Q: What does r²SCAN give for RhPdCuZn [F-43m] (remark: metallic, and in good metals electrons carry most of the heat)?
A: The bulk/shear modulus ratio is 3.41, the longitudinal acoustic velocity is 4.93 km/s, the vt is 2.26 km/s, the average sound velocity is 2.55 km/s, the Debye temperature is 321 K and the minimum lattice thermal conductivity is 0.94 W m⁻¹ K⁻¹.

Task: estimate the r²SCAN result for CsSm(SeO3)2 [C2/c].
Answer: conduction-band effective mass 2.00 m₀

Q: What does r²SCAN give for RuRh2Au [P4/mmm]?
A: The avg. Im ε_inter for λ from 800 to 2500 nm is 94.

Task: estimate the r²SCAN result for RhPtGe2 [Pmn21].
Answer: CIELAB lightness L* 77, a* (CIELAB colour) -2, CIELAB b* (+ yellow, − blue) -1 and C* value in CIELAB color space 2

Task: estimate the r2SCAN+rVV10 result for Hg2PaF7 [Cc].
Answer: F 2p orbital occupancy per atom 5.5 and occupied F 2p band center relative to the valence band maximum -3.44 eV

Q: What does r2SCAN+rVV10 give for RbMnUSe3 [Cmcm]?
A: The local magnetic moment on Mn is 4.04 μB and the local magnetic moment on U is -2.41 μB.

Q: What does r2SCAN+U give for CaCuMg14O16 [Pmmm]?
A: The maximum sphere-projected spin moment is 0.70 μB.

Task: estimate the r²SCAN result for LiSr2RhO6 [Fm-3m].
Answer: shortest Rh–O bond length 1.91 Å, shortest Li–O bond length 2.01 Å and shortest Sr–O bond length 2.77 Å